{"formula": "amorphous InGaZnO4 (a-InGaZnO4)", "case": "Ga atom (with a share of the trapped electrons; neighbours O at 1.86, 1.89 and 1.91 Å; nearest metal Ga at 2.53 Å; 1.38 Å from the defect) at an O vacancy (charge 0; the missing O was bonded to 2 Ga and 1 Zn; nearest metals Ga at 1.4 Å, Ga at 1.5 Å, Zn at 2.8 Å, In at 2.9 Å and In at 3.4 Å)", "xc": "HSE06 ΔSCF on r²SCAN geometries", "remark": "not checked against measurements; a learned potential made the glass; includes a lasting rearrangement of the glass", "core-level Ga 2p binding-energy shift (relative to its element's mean in the defect-free film) [eV]": -0.60}